BaGa<sub>2</sub>O<sub>3</sub>S in Imm2 was studied in r²SCAN, where its net magnetic moment μ equals 0.00 Bohr magnetons per atom. Tl2NiPtO6 in R3 was studied in r2SCAN+U, where its net magnetic moment μ equals 0.00 Bohr magnetons per atom. Within r²SCAN, BaAu<sub>3</sub> in P6/mmm is found to have a net magnetic moment μ of 0.00 Bohr magnetons per atom. double perovskite Ba2ScNbO6 in Fm-3m was studied in r2SCAN+rVV10, where its net magnetic moment μ equals 0.00 Bohr magnetons per atom. Na<sub>3</sub>VSeS<sub>3</sub> in Cc was studied in r²SCAN, where its net magnetic moment μ equals 0.00 Bohr magnetons per atom. Within r2SCAN+rVV10, KScTe2 in R-3m is found to have a net magnetic moment μ of 0.00 Bohr magnetons per atom. Within HSE, YSbO4 in P2/c is found to have a net magnetic moment μ of 0.00 Bohr magnetons per atom. Within r²SCAN, Mo<sub>3</sub>Al<sub>2</sub>Si<sub>4</sub> in C222 is found to have a net magnetic moment μ of 0.00 Bohr magnetons per atom. Within r2SCAN+rVV10, In<sub>2</sub>Sn<sub>17</sub> in C2 is found to have a net magnetic moment μ of 0.00 Bohr magnetons per atom. CsKO in P4/nmm was studied in r2SCAN+rVV10, where its net magnetic moment μ equals 0.00 Bohr magnetons per atom. Within r²SCAN, NaSrCu<sub>2</sub>P<sub>2</sub> in P-3m1 is found to have a net magnetic moment μ of 0.00 Bohr magnetons per atom. ordered PtSe<sub>0.5</sub>S<sub>1.5</sub> in P6<sub>3</sub>mc was studied in r2SCAN+rVV10, where its net magnetic moment μ equals 0.00 Bohr magnetons per atom.